DFT results

1. O vacancy near the o-HfO2(100)/a-Al2O3 interface, orthorhombic HfO2, 2.1 Å from interface 2, Hf CN = 3: TASK (remark: one site in one model; a metastable level in HSE06; the same calculation in HSE06 missed its lab check) defect charge transition energy (0/-1) above the valence band edge of orthorhombic HfO2 5.01 eV, defect charge transition energy (-1/-2) above the valence band edge of orthorhombic HfO2 4.81 eV
2. interstitial H near the interface of orthorhombic HfO2(100) on amorphous SiO2, 6.1 Å into the orthorhombic HfO2 from interface 2, bonded to 1 O at charge +1, bonded to 2 Hf at charge -1: r2SCAN (remark: one site in one model; a metastable level in HSE06; the H stays a proton, with its electrons on the stack's own atoms; the same calculation in HSE06 missed its lab check) defect charge transition energy (0/-1) above the valence band edge of orthorhombic HfO2 1.64 eV